First-principles data

When p-type carriers in HgTe (mercury telluride) (P3_221) is calculated with HSE06 with spin–orbit coupling, the largest ratio of power factor to scattering time at 300 K is 6.8 ×10¹⁰ W/(m K² s), the largest ratio of power factor to scattering time at 600 K is 18 ×10¹⁰ W/(m K² s) and the largest ratio of power factor to scattering time at 900 K is 33 ×10¹⁰ W/(m K² s).